First-principles data

CuPt-ordered InP0.5As0.5 was studied in vdW-DF3-opt1, where its mean atomic volume equals 27.1 Å³/atom.

CsLiHfBr4Cl2 (C2) was studied in SG4 (remark: doubtful), where its electron effective mass m* equals 2.85 m_e.

Within DFT-r2SCAN, InAg2Ca (#225) (lattice fixed to that of YAg2In) (remark: doubtful) is found to have a bulk resistivity at room temperature of 17.4 μΩ-cm.

Within OFR2, NbSn2 (I4/mcm) is found to have a N(E) within ~0.2 eV of E_F of 0.616 states/eV per atom.